Computed values

We ran PET-OMAD-S (machine-learned potential) on Zr2Ta2Au in I4/mmm and found that its elastic constant C44 is 63.53 GPa, its Poisson's ratio (Hill) is 0.353, its longitudinal acoustic velocity (polycrystalline average) is 3.947 km s⁻¹, its vt (polycrystal) is 1.880 km s⁻¹ and its θD from elastic constants is 235.6 K.

When ZrSn3S7Se in P3m1 is calculated with PET-MAD-S 1.6+D3(BJ) (machine-learned potential), the elastic constant C44 is 9.92 GPa and the Poisson's ratio (Hill) is 0.257.

When Sr2MnO2Cl2 in I4/mmm is calculated with SevenNet-l3i5 (machine-learned potential), the elastic constant C44 is 18.13 GPa, the Poisson's ratio (Hill) is 0.296, the longitudinal acoustic velocity (polycrystalline average) is 4.873 km s⁻¹, the vt (polycrystal) is 2.625 km s⁻¹ and the θD from elastic constants is 325.1 K.

When Cs2KOBr in P4/mmm is calculated with SevenNet-l3i5 (machine-learned potential), the elastic constant C44 is 7.02 GPa, the Poisson's ratio (Hill) is 0.302, the longitudinal acoustic velocity (polycrystalline average) is 2.690 km s⁻¹, the vt (polycrystal) is 1.434 km s⁻¹ and the θD from elastic constants is 142.7 K.

When Ba2SrZr3O9 in P3m1 is calculated with rigid-ion Morse (force field) (remark: doubtful), the elastic constant C44 is 126.7 GPa, the Poisson's ratio (Hill) is 0.261, the longitudinal acoustic velocity (polycrystalline average) is 7.337 km s⁻¹, the vt (polycrystal) is 4.171 km s⁻¹ and the θD from elastic constants is 564.3 K.

We ran PET-OMat-S (machine-learned potential) on SrRuCuSi2 in I-4m2 and found that its elastic constant C44 is 68.16 GPa, its Poisson's ratio (Hill) is 0.236, its longitudinal acoustic velocity (polycrystalline average) is 5.021 km s⁻¹, its vt (polycrystal) is 2.952 km s⁻¹ and its θD from elastic constants is 372.3 K.

When ordered In0.8Al0.2P0.4Sb0.6 in R3m is calculated with PET-OMAD-S (machine-learned potential), the elastic constant C44 is 20.27 GPa, the Poisson's ratio (Hill) is 0.303, the HV (empirical estimate) is 3.432 GPa, the longitudinal acoustic velocity (polycrystalline average) is 3.958 km s⁻¹, the vt (polycrystal) is 2.105 km s⁻¹ and the θD from elastic constants is 226.4 K.

We ran MACE-MPA-0 (machine-learned potential) on LiZrBi in P4/nmm and found that its elastic constant C44 is 9.61 GPa, its Poisson's ratio (Hill) is 0.279, its longitudinal acoustic velocity (polycrystalline average) is 2.717 km s⁻¹, its vt (polycrystal) is 1.505 km s⁻¹ and its θD from elastic constants is 171.9 K.

We ran HSE06 on Sr2Co3Ge in R-3m (remark: doubtful: the cell isn't fully relaxed) and found that its elastic constant C44 is -173.5 GPa and its largest local magnetic moment (spin contribution) is 1.996 Bohr magnetons.

We ran PET-MAD-S 1.6 (machine-learned potential) on ordered Hg0.2Mg0.8S0.2Te0.8 in R3m and found that its elastic constant C44 is 11.54 GPa, its Poisson's ratio (Hill) is 0.344, its longitudinal acoustic velocity (polycrystalline average) is 3.601 km s⁻¹, its vt (polycrystal) is 1.755 km s⁻¹ and its θD from elastic constants is 185.5 K.

We ran PBEsol on TiIrZn2 in F-43m and found that its elastic constant C44 is 86.64 GPa, its ħω_p (directional average) is 4.145 eV, its direction-averaged resistivity scaling figure of merit (ρ0λ) is 10.19 10⁻¹⁶ Ω m² and its Poisson's ratio (Hill) is 0.412.

When CaMg2WO6 in R3 is calculated with PET-OMAD-S (machine-learned potential), the elastic constant C44 is 61.70 GPa, the highest zone-center phonon frequency of the computed cell is 777.2 cm⁻¹, the Poisson's ratio (Hill) is 0.281, the longitudinal acoustic velocity (polycrystalline average) is 6.362 km s⁻¹, the vt (polycrystal) is 3.510 km s⁻¹ and the θD from elastic constants is 516.2 K.

We ran PET-MAD-S 1.6+D3(BJ) (machine-learned potential) on Li2TiF6 in P-31m and found that its elastic constant C44 is 53.70 GPa, its Poisson's ratio (Hill) is 0.223, its longitudinal acoustic velocity (polycrystalline average) is 6.261 km s⁻¹, its vt (polycrystal) is 3.737 km s⁻¹ and its θD from elastic constants is 574.2 K.

We ran SevenNet-l3i5 (machine-learned potential) on hafnium germanate in I4_1/amd and found that its elastic constant C44 is 83.86 GPa, its highest zone-center phonon frequency of the computed cell is 866.7 cm⁻¹, its Poisson's ratio (Hill) is 0.311, its longitudinal acoustic velocity (polycrystalline average) is 6.587 km s⁻¹, its vt (polycrystal) is 3.450 km s⁻¹ and its θD from elastic constants is 504.3 K.

When CaLaPd2Sb2 in P-3m1 is calculated with PET-OMat-S (machine-learned potential), the elastic constant C44 is 24.02 GPa, the Poisson's ratio (Hill) is 0.332, the longitudinal acoustic velocity (polycrystalline average) is 3.686 km s⁻¹, the vt (polycrystal) is 1.848 km s⁻¹ and the θD from elastic constants is 210.3 K.

We ran PET-OMat-S (machine-learned potential) on AuIrS2 in R-3m and found that its elastic constant C44 is 18.96 GPa, its Poisson's ratio (Hill) is 0.359, its longitudinal acoustic velocity (polycrystalline average) is 4.093 km s⁻¹, its vt (polycrystal) is 1.920 km s⁻¹ and its θD from elastic constants is 238.4 K.